r2SCAN+rVV10 + transition-state theory with a kT/h prefactor predicts that an As dangling bond (backed by two Ga and one As) near the interface of Al2O3 on As-terminated GaAs(001) (1.6 Å into the GaAs from interface 2, the lower As-terminated (001) face of GaAs against Al2O3, total charge 0, reaction: As-H + H2O → As-OH + H2) (remark: one path at one site in one model; a route with other bond changes is lower; an end point may not be fully relaxed; more than one step, with one saddle converged; a lower spin state wasn't relaxed; not checked against measurements) has a zero-point-corrected log10 of the reverse reaction rate in s⁻¹ at 125 °C of -12.0 and a zero-point-corrected log10 of the reverse reaction rate in s⁻¹ at 400 °C of -1.6. PBEsol ΔSCF on r2SCAN+rVV10 geometries predicts that a Cl atom (bonded to Ta; Cl-Ta 2.30 Å) of intact adsorbed TaCl5 on bare β-Si3N4(0001) (coverage 0.67 per nm²) (remark: its lab check passed, but had no case like this; the surface is metastable, as it has a lower form; partly dissociated, with a bond stretched by over 18%; less sure, as electrons probably drifted into a level that the hole pulls down) has a Cl 2p3/2 binding energy (referenced to the vacuum level of the adsorbate-free surface, calibrated to one measured line) of 205.06 eV. DFT-r2SCAN predicts that an O vacancy with 2 N in place of 2 O beside it near the interface of amorphous Al2O3 on amorphous InGaZnO4 (2.4 Å into the amorphous InGaZnO4 from interface 1) (remark: one site in one model; the glass itself may hold the carrier; involves a charge at which two N have bonded as N2 or its anion; the defect moves or rebonds away from this site; includes a wider rearrangement of the stack; an unsure charge correction; the same calculation in HSE06 missed its lab check) has a (+6/+5) charge transition level above the a-InGaZnO4 VBM of 0.47 eV. r2SCAN+rVV10 gives a C atom (in C5H4; bonded to H and 2 C, and to Ir of the surface; C-C 1.42 to 1.48 Å, C-surface Ir 2.32 Å; one of 2 alike) of the adsorbed product of the step C5H5* → C5H4* + H* (earlier: Cp is adsorbed alone) on Ir(111) (clean surface) (coverage 0.98 per nm²) (remark: the product may have lower forms) an interatomic distance between bonded C and H atoms of 1.08 Å and a height along the surface normal, measured from the adsorbate-free slab's topmost heavy atom of 2.3 Å. PBEsol ΔSCF on r2SCAN geometries gives a Hf atom (bonded to 6 O at 1.98 to 2.69 Å and 1 F at 2.13 Å; bonded to the added F; 3.0 Å into the monoclinic HfO2(010) from the electrode's outer plane) at interstitial F (1.9 Å into the monoclinic HfO2(010) from the electrode's outer plane) in a stack of Pt(111)-electrode/monoclinic HfO2(010)/Pt(111)-electrode structure (remark: atoms' shifts narrowly missed their lab check; one small model of the interface; the shift's zero is unsure by a few tenths of an eV; the frozen core made Hf's shifts 21% too large in test molecules) a Hf 4f CLS vs. the average BE 3–5.5 Å from the metal in defect-free m-HfO2(010) of -0.16 eV, a Hf 4f initial-state BE shift relative to the average for atoms between 3 and 5.5 Å from the metal in pristine monoclinic HfO2(010) of 0.02 eV and a final-state contribution to the Hf 4f core-level shift relative to the average line 3 to 5.5 Å from the metal in defect-free monoclinic HfO2(010) of -0.18 eV. DFT-r2SCAN gives near-interfacial V_O in an amorphous HfO2/Al2O3 bilayer, both layers amorphous (0.9 Å into the amorphous Al2O3 from interface 1) (remark: one site in one model; a lower structure may be missing; the same calculation in HSE06 missed its lab check) a (+2/0) charge transition level above the a-HfO2 VBM of 2.88 eV. r2SCAN+rVV10 predicts that EtOH adsorbed on α-cristobalite SiO2(101) with 4.9 NH2 per nm² (coverage 0.61 per nm², intact) (remark: the surface is metastable, as it has a lower form) has an adsorption-induced deformation energy of the surface of 0.08 eV, an adsorbate strain energy (distortion/interaction analysis) of 0.01 eV, an interaction energy between the deformed adsorbate and the deformed surface of -0.76 eV and a non-local van der Waals contribution to the adsorption energy of -0.21 eV. r2SCAN ΔSCF on r2SCAN+rVV10 geometries predicts that a W atom (in F5W; bonded to 5 F, and to Rh of the surface) of the adsorbed product of the step WF6 → WF5* + F* on Rh(111) (clean surface) (coverage 1.01 per nm²) (remark: not checked against measurements; the product may have lower forms; less sure for a transition metal in a compound) has an E_B(W 4f7/2) + Φ(adsorbate-free surface) − E_B(W 4f7/2 of W bonded to 6 F in gas-phase WF6) of -6.48 eV, a tungsten 4f7/2 chemical shift (initial-state part, relative to tungsten bonded to 6 F in WF6 vapour, after adding the work function of the surface without adsorbates) of -2.30 eV and a final-state (FS) term of the W 4f7/2 CLS (ref. W bound to 6 F in WF6 gas, adsorbate-free surface WF added) of -4.18 eV. DD-PBE0 on HSE06 geometries gives an interstitial ruthenium atom in sapphire (Al2O3) (charge -1, spin 1/2, about C1 symmetry, nucleus: Al with 6 O at 1.86 to 2.05 Å, 2.88 Å from the atom with the most spin) (remark: this charge is never the stable one; the isotropic part lacks core polarization) an isotropic ²⁷Al HFCC of -10.7 MHz and a ²⁷Al dipolar hyperfine coupling b (A_∥ = a_iso + 2b) of 1.30 MHz. LAK on r2SCAN geometries predicts that an In atom (bonded to 5 O; 3.33 Å from the defect) at interstitial H (charge +1; as a hydroxyl; nearest metals Ga at 2.4 Å, In at 2.6 Å, Zn at 2.9 Å, In at 3.1 Å and In at 3.2 Å) in amorphous indium gallium zinc oxide with an atomic ratio of In:Ga:Zn = 5:1:6 (remark: such values missed their lab check, which had only other elements; a learned potential made the glass; the sign means little, as η is near 1) has a C_Q(¹¹⁵In) of 175 MHz. optB88-vdW on rev-vdW-DF2 geometries gives an ordered monolayer of the phosphonic acid C2H7O3P (R-PO(OH)2 → RPO3H* + H*, R = ethyl, H* on a surface anion) on rutile TiO2, clean (110) surface (remark: this kind of calculation missed its lab check; sensitive to the slab's thickness; at one density or more, not every molecule is bonded to the surface; at one density or more, a proton has passed between the heads, so the equation gives their average form; at one density or more, protons moved, so the layer isn't quite the equation's product) a surface density that minimises the energy per adsorbed molecule (2.61, 3.49 and 5.23 compared) of 2.61 molecules/nm². DFT-r2SCAN predicts that a vacancy on the As sublattice at the Ga core of the perfect 60° dislocation in cubic GaAs (space group F-43m, cubic) (Burgers vector 1/2⟨110⟩, line along ⟨110⟩, glide plane (111), core structure: glide set, with a 5/7 ring and a single period, one defect per 16.0 Å of line) has a distance from the dislocation core center to the most stable site, q = -1 of 3.2 Å and an excess Voronoi volume of its most stable site in the clean dislocation core, for charge state -1 of -5.9 %. rev-vdW-DF2 gives *CH2C(O)CHC → *CH2CCHC + *O on Ni2Al3(10-11) (Al-terminated) (remark: this method missed its lab check) an activation energy (E_a) relative to the adsorbed reactant state of 1.35 eV. G0W0@ωB97X-D3(BJ)//ωB97X-D3(BJ) predicts that gaseous Pt(CO)3(SMe2) (name: tricarbonyl(dimethyl sulfide)platinum) (remark: not checked against measurements) has a binding energy of the occupied level numbered 1 from the HOMO, degenerate sets counted once of 7.9 eV, a binding energy of the occupied level numbered 2 from the HOMO, degenerate sets counted once of 8.4 eV, a binding energy of the occupied level numbered 3 from the HOMO, degenerate sets counted once of 10.2 eV, a binding energy of the occupied level numbered 4 from the HOMO, degenerate sets counted once of 10.3 eV, a binding energy of the occupied level numbered 5 from the HOMO, degenerate sets counted once of 10.8 eV and a binding energy of the occupied level numbered 6 from the HOMO, degenerate sets counted once of 12.7 eV. DFT-HSE06 predicts that an osmium substitutional on tin in rutile SnO2 (space group P42/mnm, tetragonal) (charge +1, spin 3/2, about D2h symmetry, nucleus: O with 3 Sn at 2.05 to 2.07 Å, 4.24 Å from the atom with the most spin, mean of 8 alike) has an isotropic ¹⁷O hyperfine constant A_iso of -0.55 MHz, a ¹⁷O anisotropic HFCC A_aniso (A∥ = A_iso + 2A_aniso) of -0.27 MHz, an oxygen-17 quadrupole coupling constant (QCC) of 6.67 MHz, an EFG asymmetry (V_xx − V_yy)/V_zz of 0.16, a local spin population from Voronoi analysis of 0.003 electrons and a PAW-sphere p spin population of the atom of 0.003 electrons. ωB97M-V//ωB97X-D3(BJ) gives the WO2Cl2···HCOOH reactant complex on the gas-phase addition pathway to WO(HCOO)(OH)Cl2 (singlet) (remark: not checked against measurements) a 298 K enthalpy referenced to the isolated reactants of -63.1 kJ mol⁻¹. DD-PBE0 on HSE06 geometries predicts that a tantalum substitutional on hafnium neighboring an interstitial hydrogen atom in ZrHfO4 (space group Pc, monoclinic) (polar orthorhombic phase, Hf and Zr in alternate (001) planes, charge +1, spin 1/2, about C1 symmetry, nucleus: Hf with 7 O at 2.08 to 2.21 Å and 1 H at 2.44 Å, 3.85 Å from the atom with the most spin) (remark: hardly checked against measurements for such a metal; this charge is never the stable one; the isotropic part lacks core polarization) has an isotropic component of the ¹⁷⁷Hf hyperfine tensor of 3.75 MHz and a dipolar ¹⁷⁷Hf hyperfine coupling constant T (A∥ = a_iso + 2T) of 0.40 MHz. DFT-HSE06 predicts that Ti on Hf's site near the interface of monoclinic HfO2(001) on amorphous SiO2 (0.8 Å into the monoclinic HfO2 from interface 2, at a site bonded to 7 O) (remark: one site in one model; this method missed its lab check) has a Fermi-contact term A_iso for Ti-47, atom of highest spin density, q = -1 of 39.7 MHz. DFT-PBEsol gives O migration by the interstitial mechanism in ZnTe (space group F-43m) (path: the lowest for long-range travel, charge -2) (remark: not checked against measurements) an activation energy for migration of 1.57 eV, a pressure derivative of the migration barrier, dE_m/dP of -12.2 Å³, a strain derivative of the migration barrier for biaxial strain in the (001) plane (tensile positive), minimum over orientations of 20 meV/%, a dE_m/dε for in-plane biaxial strain, (001) plane (ε > 0 in tension, max. over orientations) of 61 meV/%, a smallest signed change in migration barrier per unit tensile strain over all orientations, uniaxial stress along [110] of -44 meV/% and a maximum strain derivative of the migration barrier over orientations, uniaxial stress along [110] (tensile strain positive) of 64 meV/%. DFT-HSE06 predicts that an O vacancy holding one H in amorphous In-La oxide (In:La = 5:1) (remark: a learned potential made the glass; not checked against measurements; in r2SCAN it would probably ionise first at some sites) has a standard deviation over sites of the lowest single-hop barrier, charge +1, from H on metal to a hydroxyl of 0.33 eV and a standard deviation of the minimum single-jump activation energy across sites (H hopping among metals, charge +1) of 0.43 eV. r2SCAN+rVV10 predicts that one P atom on free-standing monolayer 1H-WS2 with two S vacancies, one in each face and as close as they can be (remark: bonds of the sheet break open; only between two bound sites, not for getting free; leaving the opening costs more) has a ΔZPE (transition state minus adsorbed state) for passage through the sheet of -0.01 eV. rev-vdW-DF2 gives the band of the Hf-N stretch of N bonded to two C and Hf (mixed with the rock of CH3 bonded to N; one mode per cell) at the reacting site after the step Hf(NMe2)4 → Hf(NMe2)3* + NMe2* on clean GaN(10-10) (1.0 nm² cell) (remark: the product may have lower forms) an average bond length for the stretching mode of 2.080 Å. r2SCAN+rVV10 gives one Ar atom on free-standing monolayer 1H-WSe2 with two Se vacancies, one in each face and as close as they can be (in its physisorption well) a total spin magnetic moment of 0.00 Bohr magnetons. rev-vdW-DF2 predicts that solid Au(C9H18N2)(hmds) (C9H18N2 has SMILES CC(C)N1[C-]=[N+](C(C)C)CC1) (molecular crystal, space group C2/c, 2 formula units per primitive cell) (remark: this method missed its lab check on differences between like compounds; probably too high, as the crystal has no thermal expansion or disorder) has an entropy of sublimation at 298 K and 1 bar of 272 J/(mol K).